With DFT (r2SCAN), we obtain for LaRh2Ga (R-3m) a Vzz(La) of -13.8 ×10²¹ V/m², a quadrupole asymmetry parameter for lanthanum of 0.00, a La quadrupolar coupling constant CQ (absolute value) of 68.8 MHz, a frequency of the uppermost La NQR line of 14.8 MHz, a Vzz(Rh) of 7.16 ×10²¹ V/m² and a quadrupole asymmetry parameter for rhodium of 0.00.

Calculations on monoclinic AuPtPd₆ (C2/m, monoclinic) with DFT (r2SCAN) (remark: metallic, and in good metals electrons carry most of the heat) yield a K/μ of 3.51, a longitudinal sound velocity of 4.32 km/s, a vt of 1.96 km/s, an average acoustic velocity of 2.21 km/s, a Debye temperature (ΘD) of 265 K and a minimum lattice thermal conductivity of 0.74 W/mK.

Calculations on trigonal CrNaKO₄ (P3m1, trigonal) with r2SCAN with spin–orbit coupling yield a spin splitting of the valence band of 0.00 meV and a spin splitting ΔCB of 1 meV.

With DFT (r2SCAN), we obtain for Cu2AuSnSe4 (I-42m) a wavelength at the reflectance minimum of 560 nm and a reflectivity at the dip of 21 %.

With r2SCAN+U, we obtain for orthorhombic RhPt₂CuO₆ (Cmmm, orthorhombic) a D(EF) with spin-orbit interaction of 0.37 per eV per atom.

With DFT (r2SCAN), we obtain for tetragonal Zn₂PtPd₆ (P4₂/mnm, tetragonal) a mean atomic volume of 15 Å3/atom.

Calculations on YSc2Ir (Cmcm) with DFT (r2SCAN) yield a nearest-neighbour Sc–Ir distance of 2.71 Å and a nearest-neighbour Y–Ir distance of 2.95 Å.

With DFT (r2SCAN), we obtain for RbLiPbF6 (P-31c) a m* of holes parallel to the (001) plane of 22 m₀ and a m*h,∥c of 47 m₀.